* amorphous InGaZnO4 of low density (4.75 g/cm³), O atom (bonded to 1 In and 2 Zn; 2.84 Å from the defect) at interstitial H (charge -1; as H on metal; nearest metals Zn at 1.7 Å, In at 1.9 Å, In at 3.4 Å, Zn at 3.5 Å and Ga at 3.5 Å): LAK on r2SCAN geometries (remark: such values missed their lab check; a learned potential made the glass; usually not the lowest form at this charge; includes a lasting rearrangement of the glass) ¹⁷O C_Q 3.86 MHz
* amorphous In-Ga-Zn oxide (In:Ga:Zn = 3:1:2), O atom (bonded to 4 In; 3.05 Å from the defect) at interstitial H (charge -1; as a hydroxyl; nearest metals In at 2.3 Å, In at 2.4 Å, In at 2.4 Å, In at 2.8 Å and In at 2.9 Å): HSE06 on r2SCAN geometries (remark: such values missed their lab check; a learned potential made the glass; it may ionize in a larger cell; metals trap two of the electrons, and in HSE06 such forms are almost never as stable as charge +1) ¹⁷O C_Q 2.03 MHz
* a-In–Ga–Zn–O with cation ratio In:Ga:Zn = 2:1:1, O atom (bonded to 2 In and 2 Ga; to 3 In and 1 Ga without the defect; 3.23 Å from the defect) at interstitial H (charge -1; as a hydroxyl; nearest metals Ga at 2.4 Å, Zn at 2.6 Å, Ga at 2.6 Å, Ga at 2.6 Å and In at 2.9 Å): LAK on r2SCAN geometries (remark: such values missed their lab check; a learned potential made the glass; the structure isn't a minimum in HSE06; metals trap two of the electrons, and in HSE06 such forms are almost never as stable as charge +1; includes a lasting rearrangement of the glass) ¹⁷O C_Q -2.84 MHz
* amorphous ternary oxide containing indium and zinc in a mole ratio of 5 to 1, O atom (bonded to 4 In at 2.13 to 2.27 Å), pristine structure from quench run 1: r2SCAN with semicore states (remark: such values missed their lab check; a learned potential made the glass) ¹⁷O C_Q 4.73 MHz
* a-In–Ga–Zn–O with cation ratio In:Ga:Zn = 2:2:1, O atom (bonded to 2 In and 1 Ga at 1.87 to 2.16 Å), pristine structure from quench run 5: HSE06 on r2SCAN geometries (remark: such values missed their lab check; a learned potential made the glass) ¹⁷O C_Q 5.02 MHz
* amorphous In-Ga-Zn oxide (In:Ga:Zn = 1:1:2), O atom (bonded to 1 Ga and 2 Zn; 3.08 Å from the defect) at an O vacancy holding two H (charge +2; as one H on metal and a hydroxyl; the missing O was bonded to 1 In, 1 Ga and 2 Zn; nearest metals In at 2.0 Å, Zn at 2.2 Å, Zn at 2.4 Å, Ga at 2.6 Å and Zn at 3.5 Å): r²SCAN (remark: such values missed their lab check; a learned potential made the glass; includes a lasting rearrangement of the glass) ¹⁷O C_Q 5.03 MHz, quadrupolar asymmetry 0.55
* amorphous ternary oxide containing indium and gallium in a mole ratio of 1 to 5, O atom (bonded to 1 In and 2 Ga; 1.68 Å from the defect) at an O vacancy (charge +2; the missing O was bonded to 1 In and 3 Ga; nearest metals In at 2.0 Å, Ga at 2.2 Å, Ga at 2.4 Å, Ga at 2.8 Å and Ga at 3.3 Å): r²SCAN (remark: such values missed their lab check; a learned potential made the glass; includes a lasting rearrangement of the glass) ¹⁷O C_Q 6.20 MHz, quadrupolar asymmetry 0.36
* amorphous ternary oxide containing indium and zinc in a mole ratio of 1 to 1, O atom (bonded to 3 In and 1 Zn; 4.00 Å from the defect) at an O vacancy (charge +2; the missing O was bonded to 3 In; nearest metals In at 1.9 Å, In at 2.1 Å, In at 2.6 Å, Zn at 2.9 Å and Zn at 3.3 Å): r²SCAN (remark: such values missed their lab check; a learned potential made the glass) ¹⁷O C_Q -2.11 MHz, quadrupolar asymmetry 0.55